Compound & Space group & System & Method & Result \\
\hline
Mn$_3$WP$_2$As$_2$ & Pm & biaxially strained by +1.2% in the (001) plane & PBEsol & magnetic moment 0.70 μB per atom \\
Ta$_2$O$_5$ (tantalum pentoxide) & Cmmm & biaxially strained by -1.2% in the (001) plane & LDA & energy relative to the unstrained cell 8.018 meV/atom; mean in-plane stress, positive in tension -8.183 GPa \\